| Crystal | Case | Functional | Remark | Result |
|---|---|---|---|---|
| clean MgO(100) slab | Sn atom (bonded to 4 N, and to O of the surface) of intact adsorbed Sn(NMe2)4, θ = 0.71 nm⁻² | PBEsol ΔSCF on r2SCAN+rVV10 geometries | not checked against measurements | ΔE_B(Sn 3d5/2) relative to Sn bonded to 4 N in gas-phase TDMASn -0.57 eV |
| clean rutile SnO2(110) | surface Sn atom (bonded to 5 O, and to O of the adsorbate; 1.5 Å below the adsorbate-free surface's top heavy atom; one of 2 alike) beside reacted hexafluoroacetylacetone (enol) (split into C5HF6O2 (on Sn) and H (on O)), θ = 0.78 nm⁻² | r2SCAN ΔSCF on r2SCAN+rVV10 geometries | its lab check passed, but had no case like this; other products may be lower | Sn 3d5/2 chemical shift referenced to the substrate's own Sn 3d5/2 line 0.29 eV; initial-state Sn 3d5/2 chemical shift referenced to the substrate signal 0.19 eV; Sn 3d5/2 final-state shift vs. the substrate line 0.10 eV |
| OH-terminated m-HfO2(-111) (terminal OH: 2.3 nm⁻², bridging OH: 2.3 nm⁻²) | Sn atom (in C4H13N2OSn; bonded to 2 N and O, and to 2 O of the surface) of the adsorbed product of the step O-Sn(NMe2)3* + H2O → O-Sn(NMe2)2(OH)* + HNMe2 (earlier: Sn(NMe2)4 binds at O-H and loses NMe2 as HNMe2), θ = 0.76 nm⁻² | r2SCAN ΔSCF on r2SCAN+rVV10 geometries | not checked against measurements; the product may have lower forms | ΔE_B(Sn 3d5/2) relative to Sn bonded to 4 N in gas-phase TDMASn 0.17 eV; initial-state part of the Sn 3d5/2 shift (relative to Sn bonded to 4 N in gaseous Sn(NMe2)4) 1.04 eV; final-state (screening) part of the Sn 3d5/2 shift (relative to Sn bonded to 4 N in gaseous Sn(NMe2)4) -0.87 eV |